DFT results

PBE predicts that LiPC$_{2}$O$_{6}$ in R32 has an electron effective mass of 2.10 m_e. SCAN predicts that indium niobate (InNbO$_{4}$) in C2/m (remark: doubtful) has an electron effective mass of 2.93 m_e. SCAN gives Mg$_{2}$HfZrO$_{6}$ in Fm$\bar{3}$m an electron effective mass of 0.29 m_e. PBEsol+U predicts that TaSbO$_{5}$ in P2/m (remark: doubtful: the gap is so narrow that the bands may be inverted) has an electron effective mass of 0.30 m_e. r2SCAN predicts that SnGeSi2O8 in C2 has an electron effective mass of 0.59 m_e. PBEsol predicts that zinc metavanadate (ZnV$_{2}$O$_{6}$) in C2 (under uniaxial strain of +1% in the [001] direction) has an electron effective mass of 3.24 m_e. PBEsol predicts that MgCd$_{2}$HgS$_{4}$ in P3m1 has an electron effective mass of 0.11 m_e. GFN1-xTB (tight binding) gives SiGe in R3m (+0.5% biaxial strain in the (11-20) plane) (remark: doubtful: the gap is so narrow that the bands may be inverted) an electron effective mass of 0.31 m_e.